r2SCAN meta-GGA gives CoAl4 (space group Cmmm) a computed band gap of 0.00 eV.
r2SCAN meta-GGA gives CdPbSe2 (space group P3m1) (at 8 GPa) a computed band gap of 0.45 eV.
HSE06+D3 gives ordered Ga0.75Al0.25Se0.625S0.375 (space group P3m1) a mean electron effective mass of 0.66 m_e.
evGW0@PBEsol gives Bi2Si3O9 (space group P63/m) (at 6 GPa) a computed smallest direct gap of 5.552 eV.
SevenNet-l3i5 (machine-learned potential) predicts that MoHf4Si3 (space group I4/mcm) has a shear modulus (Hill average) of 54.33 GPa, a Young's modulus (Hill average) of 145.3 GPa, an elastic constant C11 of 232.4 GPa, an elastic constant C12 of 111.4 GPa, an elastic constant C13 of 103.0 GPa and an elastic constant C33 of 237.4 GPa.
DFT (PBEsol) gives Cu8RuCoPt4 (space group P2/m) a net magnetic moment of 0.13 μB/atom.
DFT (PBEsol) gives Ba4Au2BiP (space group Pmmm) a lowest optical phonon at the zone centre (negative if imaginary) of 29.69 cm⁻¹.
MACE-MPA-0 (machine-learned potential) predicts that FeCuCaP2 (space group I-4m2) (remark: not the ground state) has an elastic constant C44 of 63.85 GPa, a Poisson's ratio (Hill average) of 0.203, a longitudinal speed of sound in a polycrystal of 5.624 km/s, a transverse speed of sound in a polycrystal of 3.435 km/s and an elastic Debye temperature of 454.8 K.
SevenNet-l3i5 (machine-learned potential) gives TiCuAg2Se4 (space group I-4) a shear modulus (Hill average) of 10.52 GPa, a Young's modulus (Hill average) of 29.59 GPa, an elastic constant C11 of 62.72 GPa, an elastic constant C12 of 48.83 GPa, an elastic constant C13 of 47.21 GPa and an elastic constant C33 of 60.61 GPa.
r2SCAN meta-GGA gives ordered In0.5Ga0.5BAs2 (space group Cm) a mean electron effective mass of 0.20 m_e.
DFT (PBEsol) predicts that Mg5ZnSSe5 (space group R3) has a computed smallest direct gap of 2.375 eV.
HSE06 hybrid DFT gives CoTa (space group Cmcm) a transverse speed of sound in a polycrystal of 2.900 km/s and an elastic Debye temperature of 400.3 K.
r2SCAN meta-GGA predicts that Co2Ti5 (space group C2/c) (+1% uniaxial strain along [010]) has a lattice constant a of 13.59 Å, a lattice constant b of 5.633 Å, a lattice constant c of 5.593 Å, a density of 5.549 g/cm³, a mean distance to the nearest neighbour of 2.331 Å and a shortest distance from Co to its first shell of neighbours of 2.304 Å.
PET-OMAD-S (machine-learned potential) predicts that Ti2Ta5 (space group I4/mmm) (-3.6% biaxial strain in the (100) plane) has a volume of 16.9 Å³/atom.
DFT (PBEsol) predicts that RePd5Ge (space group P4/mmm) has a formation energy of -0.05 eV/atom.
SevenNet-0 (machine-learned potential) predicts that Cu3ScO6 (space group Cmmm) (-1.5% uniaxial strain along [010]) has an energy relative to the unstrained cell of 1.362 meV/atom and a uniaxial stress, positive in tension of -2.784 GPa.
DFT-LDA gives CdPd2Ba (space group Pmmn) a computed band gap of 0.00 eV.
PET-OMat-S (machine-learned potential) predicts that Sn2FeCa (space group Cmcm) has a formation energy of -0.17 eV/atom.
rVV10 predicts that CH7P7O4 (space group Pc) (+1% biaxial strain in the (100) plane) has a volume of 14.9 Å³/atom.
HSE06 hybrid DFT gives PdK4P2 (space group R-3m) a computed band gap of 0.00 eV.
AM05 predicts that ordered MgSn0.5Si0.5N2 (space group I-4) (remark: doubtful: it includes the strain energy of another functional's geometry) has a formation energy of -0.73 eV/atom.
OFR2 predicts that PdMo (space group Pm-3m) has a formation energy of 0.49 eV/atom.
DFT (PBEsol) gives Mn2Gd2O7 (space group C2/m) (-2.4% uniaxial strain along [100]) a density of states within about 0.4 eV of the Fermi level of 0.318 states/eV per atom, a spin polarisation near the Fermi level of 85.70 %, a largest spin moment on one atom of 6.822 μB, an energy relative to the unstrained cell of 3.049 meV/atom and a uniaxial stress, positive in tension of -2.629 GPa.
PBEsol+DMFT gives CrCa5Se6 (space group C2/m) a largest lasting moment of a d shell in the paramagnet of 4.044 μB and a largest instantaneous moment of a d shell of 4.113 μB.